DFT results

| Compound | Space group | System | Method | Remark | Defect formation energy [eV] |
|---|---|---|---|---|---|
| In2GaSb3 | P3m1 | neutral Sb vacancy (next to 3 Ga and 1 In), 24-atom cell, from the pure elements | PBE+D3(BJ) | doubtful: it includes the strain energy of another functional's geometry | 2.32 |
| GaAlN2 | P3m1 | neutral Ga interstitial, 36-atom cell, from the pure elements | GGA-PBEsol | - | 9.00 |
| GeSi3O8 | P2/m | neutral Si vacancy (site 1 of 2), 48-atom cell, from the pure elements | GGA-PBE | - | 13.57 |
| phenacite-type germanium nitride | - | neutral interstitial H (H_{i}), N-rich environment, 28 atoms per supercell | SevenNet-0+D3(BJ) (machine-learned potential) | - | 0.36 |
| Ge2PbC3 | P3m1 | neutral interstitial Cu (Cu_{i}), 24-atom simulation cell, with respect to the elemental phases | GGA-PBEsol | - | 3.45 |
| ZnMgO2 | R-3m | neutral interstitial Li (Li_{i}), 28-atom simulation cell, with respect to the elemental phases | GGA-PBE | doubtful: it includes the strain energy of another functional's geometry | 3.14 |
| Ti2LaKO6 | P4/mmm | neutral La vacancy defect (Vac_{La}), 40-atom simulation cell, with respect to the elemental phases | vdW-DF2 | doubtful: it includes the strain energy of another functional's geometry | 12.02 |
| CuSrSb | P63/mmc | neutral Sr antisite on the Sb site (Sr_{Sb}), 24-atom simulation cell, with respect to the elemental phases | GGA-PBEsol | - | 4.69 |
| Ba2LaCu2TaO8 | P4/mmm | neutral Cu vacancy, 28-atom cell, from the pure elements | MACE-MPA-0 (machine-learned potential) | - | 0.98 |
| PtSn3Se8 | P2/m | neutral Pt self-interstitial (Pt_{i}), 24-atom simulation cell, with respect to the elemental phases | PET-MAD-S 1.6 (machine-learned potential) | doubtful: it includes the strain energy of another functional's geometry | 1.24 |
| Ge7Si5 | P1 | neutral interstitial H (H_{i}), Si-rich environment, 24 atoms per supercell | PBE+D2 | doubtful: it includes the strain energy of another functional's geometry | 1.23 |
| NbLi4KO5 | P-1 | neutral O vacancy defect (Vac_{O}) (site 4 of 5), 44-atom simulation cell, with respect to the elemental phases | r²SCAN | - | 6.48 |
| Zn2MgTe3 | Cm | neutral Mg vacancy defect (Vac_{Mg}) (site 1 of 2), 36-atom simulation cell, with respect to the elemental phases | r2SCAN+D3(BJ) | doubtful: it includes the strain energy of another functional's geometry | 3.92 |
| GeSi2 | C2/m | neutral Si vacancy (next to 2 Ge and 2 Si), 36-atom cell, Ge-rich | RPBE | doubtful: it includes the strain energy of another functional's geometry | 2.68 |
| SiGe | P1 | neutral Ge-on-Si antisite (site 1 of 5), 30-atom cell, Ge-rich | LDA | doubtful: it includes the strain energy of another functional's geometry | 0.05 |
| NbTa2K3O9 | P-3m1 | neutral O vacancy defect (Vac_{O}) (next to 2 Ta), 30-atom simulation cell, with respect to the elemental phases | LDA | doubtful: it includes the strain energy of another functional's geometry | 6.21 |
| InAl2N3 | Cm | neutral In vacancy (site 2 of 2), 36-atom cell, from the pure elements | vdW-DF-cx | doubtful: it includes the strain energy of another functional's geometry | 6.14 |
| CaMgSi (calcium magnesium silicide) | Pnma | neutral Si vacancy defect (Vac_{Si}), 24-atom simulation cell, with respect to the elemental phases | r²SCAN | doubtful: it includes the strain energy of another functional's geometry | 2.56 |
| Al3AsSb2 | P3m1 | neutral Al vacancy (site 4 of 6), 36-atom cell, from the pure elements | GGA-PBE | doubtful: it includes the strain energy of another functional's geometry | 1.92 |
| Al2Ga2AsPSb2 | Pm | neutral Al vacancy (next to 1 As and 3 Sb), 32-atom cell, from the pure elements | rSCAN | doubtful: it includes the strain energy of another functional's geometry | 2.44 |
| Al4Sb3P | P-43m | neutral Sb interstitial, 32-atom cell, from the pure elements | LAK | doubtful: it includes the strain energy of another functional's geometry | 4.12 |
| GeSi2C2Sn | P3m1 | neutral Sn vacancy defect (Vac_{Sn}), 24-atom simulation cell, with respect to the elemental phases | PBE+D3(BJ) | doubtful: it includes the strain energy of another functional's geometry | 3.40 |
| Ag3As (silver arsenide) | P63cm | neutral As vacancy defect (Vac_{As}), Ag-rich environment, 24 atoms per supercell | GGA-PBEsol | - | 0.89 |
| Ge3Si3N8 | Pm | neutral Ge vacancy defect (Vac_{Ge}) (site 1 of 3), 28-atom simulation cell, with respect to the elemental phases | GGA-PBEsol | - | 9.46 |
| V6GeSi | Pm-3 | neutral Si vacancy defect (Va_{Si}), 32-atom simulation cell, with respect to the elemental phases | PW91 | doubtful: it includes the strain energy of another functional's geometry | 4.85 |
| GeSiO4 | Cmmm | neutral Ge vacancy defect (Vac_{Ge}), +1.6% biaxial strain in the (001) plane ({001} in the parent tetragonal cell), 24-atom supercell, referenced to the pure elements | SevenNet-0 (machine-learned potential) | - | 10.65 |
| alpha-lithium aluminate | R-3m | neutral Al vacancy defect (Vac_{Al}), 64-atom simulation cell, with respect to the elemental phases | r²SCAN | - | 12.66 |
| MoW2TaSe8 | Pmm2 | neutral W self-interstitial (W_{i}), 24-atom simulation cell, with respect to the elemental phases | r2SCAN+rVV10 | doubtful: the cells may differ in a second way, such as a distortion that only some of them made, so their differences needn't come from the stated change | 2.79 |
| CuPt-ordered Ga2PAs | R3m | neutral P vacancy, 28-atom cell, from the pure elements | LDA | doubtful: it includes the strain energy of another functional's geometry | 3.85 |
| SnGeSb4Te8 | C2/m | neutral Te antisite on the Sb site (Te_{Sb}) (site 2 of 2), 42-atom simulation cell, with respect to the elemental phases | LDA | doubtful: it includes the strain energy of another functional's geometry | 0.78 |
| ZrSiS (zirconium silicon sulfide) | P4/nmm | neutral Zr vacancy defect (Vac_{Zr}), 24-atom simulation cell, with respect to the elemental phases | PET-OMat-S (machine-learned potential) | - | 4.62 |
| chalcopyrite magnesium silicon nitride | - | neutral Mg antisite on the Si site (Mg_{Si}), 32-atom simulation cell, with respect to the elemental phases | PET-OMat-S (machine-learned potential) | - | 5.70 |